Simulation summary

Compound	Case	Functional	Remark	Result
a-Al2O3 (7.2 OH/nm²)	reaction nPrCOOH → C4H7O2* + H* (nPrCOOH = butanoic acid), in-plane cell area 1.11 nm²	rev-vdW-DF2//r2SCAN+rVV10	not checked against measurements; one patch of a glass that a learned potential made; other bonds change too; the slab has a lower form	energy change of reaction from isolated reactants to adsorbed products -1.50 eV
oxygen vacancy with 2 incorporated hydrogen atoms near the interface of amorphous Al2O3 on amorphous InGaZn4O7	z = 0.1 Å into amorphous Al2O3, with z = 0 at interface 1	HSE06	one site in one model; a nearby site is lower; a lower state of another sort isn't counted; a lower structure may be missing; the passivant doesn't stay bonded at the defect; not checked against measurements	passivation reaction energy at the midgap Fermi level of amorphous InGaZn4O7, chemical potential set by H2 molecules (negative if exothermic) -1.82 eV
[Ce(O2)(H2O)6]2+ in water	dodecahedral, singlet, ligand bound by 2 O; ligand, in any protonation state: peroxide	B3LYP-D4/C-PCM with 12 explicit outer waters	-	average Ce–O(ligand) bond length 2.141 Å; average Ce–O distance to the coordinated water molecules 2.521 Å; H-bond count with outer waters (solute as donor) 10; H-bond count with outer waters (solute as acceptor) 2
otherwise H-terminated Si(001)-2×1	band of the C-C stretch of CH bonded to C and Si (one mode per cell) at the reacting site after the step C2H2(g) → C2H2* (at the two atoms of one dimer (bare Si and bare Si)), 2.4 nm² per periodic cell	rev-vdW-DF2	the product may have lower forms	average length of the stretching bonds 1.358 Å
gas-phase dissociative ionization e⁻ + CH2SiMe3 → CH3Si(CH2)CH3⁺ + CH3 + 2 e⁻	parent molecule: trimethylsilylmethyl radical	ωB97M-V//ωB97X-D3(BJ)	not checked against measurements	thermodynamic energy threshold E_thr at 0 K 9.94 eV
CH3CH(CH3)CHC(CH3)CH3(ads) → CH3C(CH3)CHC(CH3)CH3(ads) + H(ads) on the Ru(10-15) surface	-	r2SCAN+rVV10//rev-vdW-DF2	not checked against measurements	reaction energy with each species adsorbed separately -0.57 eV
surface-bound Al(2,4-pentanedionate)(CH3) on Al3Sc (111), Al/Sc-terminated	acac: acetylacetonate	RPBE//rev-vdW-DF2	the same calculation in rev-vdW-DF2 missed its lab check; some starts fell apart, so it may be short-lived	E_f (vs. Al(s), CH4(g), H2O(g), H2(g)) 5.47 eV
gaseous Ir(hfac)⁻	doublet, anion of: (hexafluoroacetylacetonato)iridium	PBE0-D3(BJ)//ωB97X-D3(BJ)	-	electronic energy of the S = 3/2 state relative to the S = 1/2 state 0.50 eV
CNH2/RuSi(110) (CsCl-type, Ru/Si-terminated)	-	rev-vdW-DF2	this method missed its lab check	formation energy relative to CH4(g), NH3(g) and H2(g) 1.47 eV
gas-phase reaction HfI4 + B(OH)(OSiH3)2 → Hf(OB(OSiH3)2)I3 + HI	second reactant: a molecular model of boron's hydroxyl; surface modeled: silica	ωB97X-D3(BJ)	the new group bends back onto the metal, which a surface may not allow	entropy of reaction at 298 K and 1 bar -13.1 J/(mol K); zero-point energy difference (products minus reactants) -14.6 kJ/mol
α-quartz SiO2(0001) with a geminal silanol surface concentration of 9.7 × 10¹⁴ cm⁻²	C atom (in C12H33HfN4; bonded to 3 H and N; 2.3 Å above the adsorbate-free surface's top heavy atom; one of 2 alike) of reacted Hf(NEtMe)4 (turned into C12H33HfN4 (with H from the slab, on O)), areal coverage of 0.70 per square nanometer	r2SCAN ΔSCF on r2SCAN+rVV10 geometries	not checked against measurements; other products may be lower	change in C 1s binding energy from its value for C bonded to 3 H and one N in tetrakis(ethylmethylamido)hafnium(IV) vapour 0.06 eV; initial-state contribution to the C 1s core-level shift relative to C bonded to 3 H and N in gas-phase Hf(NEtMe)4 0.82 eV; screening contribution to the C 1s binding energy shift with respect to C bound to 3 H and N in gaseous TEMAH -0.76 eV
amorphous Ga-Zn-O with Ga:Zn = 2:1	Ga atom (neighbours O at 1.82, 1.88 and 1.94 Å; nearest metal Ga at 2.98 Å; 1.71 Å from the defect) with the most spin in its sphere at an O vacancy holding one H (charge 0; as H on metal; the missing O was bonded to 3 Ga; nearest metals Ga at 1.7 Å, Ga at 1.7 Å, Ga at 2.0 Å, Ga at 3.3 Å and Zn at 3.4 Å)	HSE06 on r2SCAN geometries	a learned potential made the glass; this form is never the stable one in HSE06	N_s↑ − N_s↓ in the atom's PAW sphere 0.159 electrons; p-electron spin moment of the atom within its PAW sphere 0.121 electrons; local d spin magnetization in the PAW sphere 0.005 electrons
a free-standing (111) film of 5 cation layers cut from cubic (Fm-3m) HfO2	at -3% biaxial strain, bare, held to its symmetry	PBEsol on r2SCAN+rVV10 geometries	not checked against measurements	bulk energy change from the unstrained monoclinic (P21/c) phase to the parent crystal at the slab's strain 264.1 meV per cation
amorphous phase of In-Ga-Zn-O with 2:1:1 cation stoichiometry	In atom (neighbours O at 2.08, 2.11, 2.20, 2.20 and 2.32 Å; nearest metal Zn at 3.14 Å; 2.27 Å from the defect) at an O vacancy (charge +1; the missing O was bonded to 2 In and 2 Zn; nearest metals Zn at 2.2 Å, In at 2.2 Å, In at 2.3 Å, Zn at 2.5 Å and Zn at 3.5 Å)	LAK on r2SCAN geometries	not checked against measurements; a learned potential made the glass; it may ionize in a larger cell; the isotropic part lacks core polarization; this form is never the stable one in HSE06	A_iso(¹¹⁵In) 851 MHz; principal value of A(¹¹⁵In) with the smallest magnitude 820 MHz; ¹¹⁵In A-tensor principal value (middle by absolute value) 822 MHz; ¹¹⁵In A-tensor principal value (largest by absolute value) 912 MHz
Si–N bond-breaking reaction between OH⁻ and a cluster mimicking silicon nitride (Si(OH)2F-NHSiH3) under aqueous conditions	1 M etchant, 3 more waters treated explicitly, associative channel	LC-ωPBE-D3(BJ)/SMD//B3LYP-D4	this method missed its lab check; ωB97M-V's Si-N barriers are far below those from measured etch rates	Gibbs energy of activation at 25 °C taken as the largest increase from the reactants or any preceding minimum 51.8 kJ/mol; log10(k_Eyring/s⁻¹) per bond at 25 °C with 1 mol/L etchant 3.7
amorphous InGaZnO4	Ga atom (bonded to 4 O; 3.23 Å from the defect) at interstitial H (charge -1; as H on metal; nearest metals In at 1.8 Å, Zn at 2.0 Å, Ga at 2.9 Å, Ga at 3.0 Å and Ga at 3.2 Å)	HSE06 on r2SCAN geometries	such values missed their lab check; a learned potential made the glass; usually not the lowest form at this charge; includes a lasting rearrangement of the glass	⁷¹Ga quadrupolar coupling constant C_Q 15.1 MHz